Computed values

crystal & theory & result \\
\hline
the reaction Ta(CH3)2Cl2* → Ta(CH3)2Cl* + Cl* on N-terminated ε-TaN(10-11) & rev-vdW-DF2 & Ta-Cl distance in the transition state (breaking bond) 3.12 Å; magnitude of the transition state's imaginary frequency (rigid slab) 25 cm-1; net Bader charge on the adsorbate in the transition state -0.39 e; zero-point correction to the forward barrier -0.06 eV \\
Cl atom transfer from adsorbed TaCl$_4$ to the Si-terminated TaSi$_2$(10$\bar{1}$2) surface, leaving TaCl$_3$* & rev-vdW-DF2 & Ta-Cl distance in the transition state (breaking bond) 3.14 Å; magnitude of the transition state's imaginary frequency (rigid slab) 23 cm-1; net Bader charge on the adsorbate in the transition state -1.26 e; zero-point correction to the forward barrier 0.00 eV \\
TaCl$_5$(ad) + Al(CH$_3$CH(CH$_2$)CH$_3$)2(ad) → TaCl$_4$(ad) + Al(CH$_3$CH(CH$_2$)CH$_3$)2Cl(ad) on Al$_3$Ta(110) (Al-terminated) & rev-vdW-DF2 & Ta-Cl distance in the transition state (breaking bond) 3.09 Å; Al-Cl distance in the transition state (forming bond) 2.90 Å; magnitude of the transition state's imaginary frequency (rigid slab) 58 cm-1; net Bader charge on the adsorbate in the transition state -2.18 e; zero-point correction to the forward barrier 0.00 eV \\